- tetragonal (P42/nmc) Hf0.25Zr0.75O2 with Si on 3.12% of the cation sites, stress-free, one quasi-random Zr24Hf7SiO64 cell: r²SCAN+rVV10 average transverse effective charge Z*_T of Si 3.80 e, average transverse effective charge Z*_T of Zr 5.41 e, average transverse effective charge Z*_T of Hf 5.35 e, average transverse effective charge Z*_T of O -2.67 e